optPBE-vdW gives NiCu3Al3 (R3m, no. 160) a density of states within about 0.2 eV of the Fermi energy of 0.333 states/eV per atom.
SOGGA predicts that a (010)-oriented film of Sr3Al2Ge2 (about 7 Å thick) has a density of states within about 0.2 eV of the Fermi energy of 0.621 states/eV per atom.